In4Sn [R-3m] by r2SCAN+rVV10, from the Fermi surface -> direction-averaged plasma frequency 8.19 eV
SrN (strontium mononitride) [C2/m] by r2SCAN, from the Fermi surface -> direction-averaged plasma frequency 1.30 eV
Pt4Y5 [Pnma] by r2SCAN, from the Fermi surface -> direction-averaged plasma frequency 1.95 eV
Ca2Hg [Pnma] by r2SCAN, from the Fermi surface -> direction-averaged plasma frequency 2.91 eV
Li2O5Sc3 [C2/m] by r2SCAN, from the Fermi surface -> direction-averaged plasma frequency 3.10 eV
V2C [Pbcn] by r2SCAN, from the Fermi surface -> direction-averaged plasma frequency 2.50 eV
Li5Ir2PdPt2 [P-6m2] by r2SCAN+rVV10, from the Fermi surface -> direction-averaged plasma frequency 6.71 eV
GeSi2Y5 [Cmcm] by r2SCAN+rVV10, from the Fermi surface -> direction-averaged plasma frequency 1.68 eV
SnSiP [P-3m1] by r2SCAN, from the Fermi surface -> direction-averaged plasma frequency 4.68 eV
Mn3GaC [Pm-3m] by r2SCAN, from the Fermi surface -> direction-averaged plasma frequency 2.30 eV
Sc2Mo3Si3 [I4/m] by r2SCAN+rVV10, from the Fermi surface -> direction-averaged plasma frequency 2.24 eV
YZnGe [P63/mmc] by r2SCAN, from the Fermi surface -> direction-averaged plasma frequency 2.62 eV
AuLi2Pt [I4/mmm] by r2SCAN+rVV10, from the Fermi surface -> direction-averaged plasma frequency 7.41 eV
CaO4Pt2 [P42/mmc] by r2SCAN, from the Fermi surface -> direction-averaged plasma frequency 2.91 eV
NbPdSi [Pnma] by r2SCAN, from the Fermi surface -> direction-averaged plasma frequency 2.77 eV
H6LaNaRh [Pmmm] by r2SCAN+rVV10, from the Fermi surface -> direction-averaged plasma frequency 3.29 eV